{"compound": "a free-standing (101) film of 8 cation layers cut from monoclinic (P21/c) Hf0.5Zr0.5O2", "system": "Hf and Zr in alternate planes, with 2 H2O taken up on each face per 41 Å² cell", "method": "r2SCAN+rVV10", "remark": "not checked against measurements", "mean bond length of O bound to 3 cations (at the surface) [Å]": 2.10, "mean Bader charge of O bound to 3 cations (at the surface) [e]": -1.31, "mean bond length of OH bound to 1 cation (at the surface) [Å]": 2.01, "mean Bader charge of OH bound to 1 cation (at the surface) [e]": -0.66, "mean bond length of OH bound to 2 cations (at the surface) [Å]": 2.15, "mean Bader charge of OH bound to 2 cations (at the surface) [e]": -0.69}
{"compound": "a free-standing (111) film of 5 cation layers cut from cubic (fluorite, Fm-3m) CeO2", "system": "at -2% biaxial strain, bare", "method": "r2SCAN+rVV10", "remark": "not checked against measurements", "mean bond length of O bound to 3 cations (at the surface) [Å]": 2.32, "mean Bader charge of O bound to 3 cations (at the surface) [e]": -1.19, "mean bond length of O bound to 4 cations (at the surface) [Å]": 2.33, "mean Bader charge of O bound to 4 cations (at the surface) [e]": -1.18}